Computed values

Q: What does r2SCAN+rVV10 give for the reaction Ru(EtCp)2 → C14H17Ru* + H* (by C-H scission; Ru(EtCp)2 = bis(ethylcyclopentadienyl)ruthenium) at a full inhibitor layer of bis(dimethylamino)dimethylsilane (bound by SiMe2(NMe2)2 → SiC6H17N2* + ½ H2; 1.9 per nm²) on bare Ru(0001) (1.57 nm² cell) (remark: not checked against measurements; an unconfirmed saddle; the inhibitors move aside, over an unknown barrier)?
A: The TS energy relative to separated reactants is 0.22 eV, the ΔE‡ (from the adsorbed state) is 1.01 eV and the shift of the transition-state energy by the inhibitor, inhibited less uninhibited surface, each at its best site is 2.51 eV.

Task: estimate the RPBE//r2SCAN+rVV10 result for the ligand transfer F* + Si(CH3)4 → CH3* + SiF(CH3)3, which hands CH3 to a top Ti atom (originally bonded to 4 O and 2 F) on (101) facet of anatase TiO₂, fluorinated with 10.3 F per nm² (1.16 nm² cell) (remark: not checked against measurements).
Answer: initial-state adsorption energy E_ads (negative values indicate binding) 0.24 eV, overall reaction energy, separated reactants to separated products 0.52 eV, ΔE from separated reactants to adsorbed products, prior to desorption 0.71 eV and ΔE_des of the gaseous product -0.19 eV

Q: What does r2SCAN+rVV10 give for antipolar orthorhombic (Pbca) Hf0.5Zr0.5O2 with Sr on 6.25% of the cation sites and compensating vacancies on 3.12% of the O sites (stress-free, one quasi-random Hf15Zr15Sr2O62 cell)?
A: The effective coordination number of O is 3.3 and the d_mean(O), bond length is 2.134 Å.

Q: What does transition-state theory on HSE06-D3(BJ)//r2SCAN+rVV10 give for MoCl5 adsorbed on a full inhibitor layer of butanethiol (bound by BuSH → C4H9S* + H*; 0.8 per nm²) on bare a-HfO₂ (1.19 nm² cell, gas at 10 Pa) (remark: not checked against measurements; one patch of a glass that a learned potential made; with estimated vibrations)?
A: The log₁₀ of the equilibrium fractional surface coverage of the undissociated molecule at 400 °C, reactions excluded is 0.0.

Task: estimate the DFT (LDA) result for polar orthorhombic (Pca21) HfO2 with Si on 6.25% of the cation sites ((111) film at -1% biaxial strain, one quasi-random Hf30Si2O64 cell, uniform polarization reversal with oxygen crossing the cation planes, through Pbcm) (remark: the same calculation in r2SCAN+rVV10 missed its lab check; real films switch at far lower fields).
Answer: intrinsic coercive field from the maximum slope of the switching path, forward 25.1 MV/cm and intrinsic switching field from the maximum slope of the energy path, backward 21.1 MV/cm

Q: What does DD-RSH-CAM give for Ir on Zn's site in ZnInGaO4 (R3m) (remark: a further charge may be stable)?
A: The most positive stable charge state is 3 e and the minimum stable charge state is 0.00 e.

Q: What does PBEsol on HSE06 geometries give for C replacing O (C_O) in B1 magnesium oxide (charge +3, spin 1/2, about Cs symmetry, nucleus: Mg with 5 O at 1.96 to 2.15 Å and 1 C at 2.19 Å, 2.19 Å from the atom with the most spin, mean of 2 alike) (remark: this charge is never the stable one; the sign means little, as η is near 1)?
A: The CQ(²⁵Mg) is 2.18 MHz.

Task: estimate the DFT-r2SCAN result for Al2O3 (R-3c) (corundum-type structure, in shear on (11-20) along [1-100], other stresses relaxed) (remark: this method missed its lab check; in r2SCAN an instability sets in before the peak).
Answer: theoretical strength in shear τth (first local maximum of the Cauchy stress) 20.5 GPa and ratio of ideal shear strength to shear modulus 0.122

Task: estimate the PBEsol + Landauer transport result for the FCC Cu (111)/B20 RhSi (001) heterostructure (listed from the bottom up, matched at 15:4 surface cells, strained by up to 2.4%, each crystal's close-packed rows turned from the last one's by 6°) (remark: the same calculation in r2SCAN missed its lab check on sharp joins of pure metals; an idealized interface; sensitive to the cell, as the crystal has few channels).
Answer: area-specific resistance 14.5 fΩ m², ⟨R⟩ for electrons impinging from the bottom Cu lead 95.6 %, R̄ (incident from the upper RhSi) 46.7 % and area-normalised Landauer conductance, G/A 0.04901 ×10¹⁵ S/m²

Task: estimate the ωB97M-V//ωB97X-D3(BJ) result for the gas-phase dissociation 4-MeC6H4NH2⁺ → C6H6N⁺ (SMILES Nc1cc[c]cc1) + CH3 (parent molecule: 4-methylaniline) (remark: not checked against measurements).
Answer: D(0 K) 4.73 eV

Q: What does HSE06 on r2SCAN geometries give for an O atom (bonded to 3 Ga; 3.14 Å from the defect) at interstitial H (charge -1; as H on metal; nearest metals Ga at 1.5 Å, Ga at 2.5 Å, In at 2.5 Å, Ga at 3.0 Å and Ga at 3.2 Å) in amorphous In-Ga-O with In:Ga = 1:5 (remark: such values missed their lab check; a learned potential made the glass; usually not the lowest form at this charge; includes a lasting rearrangement of the glass)?
A: The NQCC C_Q for ¹⁷O is 4.72 MHz.

Task: estimate the HISS result for Si on C's site near the interface of SiO2 on 4H-SiC(11-20) (3.7 Å into the 4H-SiC from interface 2, at a site bonded to 4 Si) (remark: one site in one model; includes a wider rearrangement of the stack; not converged with the cell's size; its depth differs with its charge; the same calculation in HSE06 missed its lab check).
Answer: +4/+3 trap level above the valence band edge of 4H-SiC 1.04 eV, +3/+2 trap level above the valence band edge of 4H-SiC 1.11 eV and +2/0 trap level above the valence band edge of 4H-SiC 1.82 eV

Q: What does r2SCAN+rVV10//rev-vdW-DF2 give for SiBrCl(a) → SiCl(a) + Br(a) on the Si-terminated (110) face of Mo₃Si (remark: not checked against measurements)?
A: The ΔrE for separately adsorbed species is -0.10 eV.

Q: What does a mean-field microkinetic model on optB88-vdW//rev-vdW-DF2 (worse than guessing on published processes) give for the Pt(CH₂CHCH₂)₂/Si₂H₆ thermal ALD process for PtSi on Si-terminated PtSi(011) (b < a < c) (doses: 10 Pa for 2 s then 100 Pa for 10 s, with 5 s purges) (remark: this model missed its lab check; growth from the precursor alone may be false; the model has no sink for the precursor's carbon, so any that stays limits growth; saturation is unsure, as dense layers rebuild the surface; self-limited growth)?
A: The net Pt atom uptake per ALD cycle at 100 °C is 1.9 atoms/nm² and the net Si atom uptake per ALD cycle at 100 °C is 1.4 atoms/nm².

Q: What does r2SCAN + harmonic transition-state theory give for O migration by the interstitial mechanism in Ni3Al (Pm-3m) (remark: not checked against measurements; run without spin, though r2SCAN would give the crystal moments)?
A: The base-10 logarithm of the diffusivity D (m²/s) at 100 °C is -18.2, the base-10 logarithm of the diffusivity D (m²/s) at 400 °C is -13.0, the base-10 logarithm of the diffusivity D (m²/s) at 800 °C is -10.5, the diffusion activation energy Q (from the slope of the Arrhenius plot at 400 °C) is 0.87 eV and the log10 of the diffusion pre-exponential factor D0 (m²/s) at 400 °C is -6.4.

Task: estimate the PBE0-D3(BJ) result for gaseous TaCl4(acac) (acac: acetylacetonato).
Answer: shortest Ta-Cl distance, centre to ligand 2.292 Å, longest tantalum-chlorine distance from centre to ligand 2.332 Å, Ta-L bond length (L bound through O) 2.044 Å, IAO atomic charge at the Ta center 1.46 e and Bader charge of the central Ta atom 2.81 e

Task: estimate the scalar-relativistic r2SCAN result for an isolated W⁰–Hg⁰ atom pair (lowest electronic state found).
Answer: E(HOMO) at a distance of 1.6 Å -4.12 eV, E(HOMO) at a distance of 1.8 Å -3.97 eV, E(HOMO) at a distance of 2 Å -3.76 eV, E(HOMO) at a distance of 2.2 Å -4.02 eV, E(HOMO) at a distance of 2.4 Å -4.18 eV and E(HOMO) at a distance of 2.6 Å -4.27 eV

Q: What does PBE0-D3(BJ)//ωB97X-D3(BJ) give for the gas-phase reaction Ru(C2H5)Cp(CO) + Si(OOH)(OSiH3)3 → RuH(OOSi(OSiH3)3)(C2H5)Cp(CO) (second reactant: a molecular model of a hydroperoxide; surface modeled: silica) (remark: not checked against measurements; a species has a lower, rearranged form)?
A: The molar reaction enthalpy ΔrH at T = 298 K is 2.5 kJ mol⁻¹.

Q: What does HISS + one-dimensional multiphonon theory with HSE06 coupling give for Ge replacing Zr (Ge_Zr) in monoclinic zirconia (net spin 1 μB at charge -1 and 0 μB at charge -2) (remark: one charge is never the lowest (negative U); such values missed their lab check badly, and real capture can be far faster)?
A: The direct nonradiative multiphonon electron capture cross section at room temperature, initial charge state -1 is 2.3e-17 cm².

Task: estimate the PBE0-D3(BJ)//ωB97X-D3(BJ) result for the formation of the SbCl₄⁺/Cl⁻ ion pair in electron collisions with free SbCl₅ molecules (remark: not checked against measurements).
Answer: thermochemical onset at 0 K 7.08 eV

Task: estimate the r2SCAN+rVV10 result for the etch step (*Si)2SiCl2 → the surface without it + SiCl2(g) (SiCl2 leaving; once the site has reacted with 1 HCl) on mono-H-terminated Si(100)-(2×1) (one H bonded to each dimer atom) (1.18 nm² cell) (remark: this method missed its lab check on barriers; a spin crossing wasn't calculated; its electronic state is in doubt; the saddle may be that of another motion).
Answer: E_act 3.12 eV and barrier for the reverse step, starting from the adsorbed products 0.06 eV

Q: What does RPBE give for aluminum at the Σ5 (001) twist grain boundary in face-centered cubic iridium (one solute atom per 0.74 nm²) (remark: only its sign in r2SCAN was checked against measurements)?
A: The Rice-Wang change in cleavage work per impurity atom (negative when embrittling), impurity at its minimum-energy site on either cleaved surface is -0.18 eV.

Task: estimate the RPBE//rev-vdW-DF2 result for *SiClOCH(CH₂N(CH₃)₂)(CH₃) dissociation to *dmap + *SiCl on the Ni termination of δ-Ni₂Si(100) (unit cell with b < a < c) (dmap: 1-dimethylamino-2-propoxide) (remark: the barrier may be far too high, as the path may not begin at the reactant's lowest pose).
Answer: reaction barrier measured from the adsorbed reactant 1.33 eV

Task: estimate the r2SCAN+rVV10 result for initially bare Cu(110), after adsorbing 2.8 Br per nm² (0.72 nm² cell).
Answer: number of cleaved back bonds in the supercell 0.0